Simulation summary

SSn7Te6 in No. 166 by MGGAC -> calculated energy gap 0.2 eV
Al4As4InSb in No. 44 by DD-r2SCANH -> calculated energy gap 1.8 eV
ZrSi2 in P21/m by r2SCAN+SOC -> calculated energy gap 0.0 eV; vs measured: ZrSi2 (Cmcm): band gap 0 eV (metallic, no gap)
Au2Br3Cl in Pm, at 8 GPa by HISS (remark: doubtful: the run may have ended in a false, metastable or unconverged electronic or spin state) -> calculated energy gap 0.0 eV
FeV3 in No. 223, -2.25% biaxial strain in the (001) plane by r2SCAN+rVV10 -> calculated energy gap 0.0 eV
CaO5PbZr in No. 2 by HISS+SOC -> calculated energy gap 3.8 eV
MgO4Se in No. 82 by HISS -> calculated energy gap 7.6 eV
Mo2IrRh in Cmmm by HISS -> calculated energy gap 0.0 eV
CuInLa2Si2 in No. 187, on the lattice of La2AgCuSi2 by DFT-HSE06 -> calculated energy gap 0.0 eV
SSeTe2Zr2 in No. 156, -0.8% uniaxial strain along [11-20] by r2SCAN+D3(BJ) -> calculated energy gap 0.0 eV
K2TeBr4I2 in I4/m, -3% biaxial strain in the (001) plane by DFT-HSE06 -> calculated energy gap 2.4 eV
In2KPbRbSn in No. 44 by r2SCAN+rVV10 -> calculated energy gap 0.0 eV
F6HgInMo in No. 149, on the lattice of MoZnInF6 by DFT-HSE06 -> calculated energy gap 1.7 eV
AlCdSbTe in No. 160 by TASK -> calculated energy gap 2.3 eV
As3Ga5InSb3 in No. 156 by DFT-HSE06 -> calculated energy gap 0.2 eV
H5NCl2 in Imm2 by HSE06+D3 -> calculated energy gap 6.8 eV
Na8SeO3 in Pm-3m by B3PW91 -> calculated energy gap 3.3 eV
HfO8Si2Ti in No. 21, -0.75% uniaxial strain along [010] by DFT-HSE06 -> calculated energy gap 4.0 eV
AlNY2 in No. 12 by HSEsol -> calculated energy gap 0.0 eV
Mg2ZnO3 in P4/nmm, +1.5% uniaxial strain along [100] by DFT-HSE06 -> calculated energy gap 4.1 eV
AgPt2Sc in No. 139 by DFT-HSE06 -> calculated energy gap 0.0 eV
chalcopyrite BCuSe2, +0.5% biaxial strain in the (001) plane by HSE12 -> calculated energy gap 2.7 eV
LaMnSi in No. 129 by PBEsol+SOC -> calculated energy gap 0.0 eV
BrCl5CsIn2Y in No. 1 by DFT-HSE06 -> calculated energy gap 4.4 eV
CdGa2 in I41/amd by HISS -> calculated energy gap 0.0 eV
Ag2BaSeSiTe3 in No. 8 by DFT-HSE06 -> calculated energy gap 1.2 eV
As2Pd2Y in No. 164, on the lattice of YCu2As2 by HISS+SOC -> calculated energy gap 0.0 eV
CsF6KPb in No. 149 by PBEsol+D3 -> calculated energy gap 4.0 eV
N3TiW2 in No. 186, on the lattice of TiNb2N3 by DFT-HSE06 -> calculated energy gap 0.0 eV
B2 CoGa, +1% biaxial strain in the (111) plane by DFT-HSE06 -> calculated energy gap 0.0 eV
Al3In2P3Sb2 in No. 160 by r2SCAN+rVV10+SOC -> calculated energy gap 0.0 eV
Li2PbGeS3Se in Cm by HISS -> calculated energy gap 3.1 eV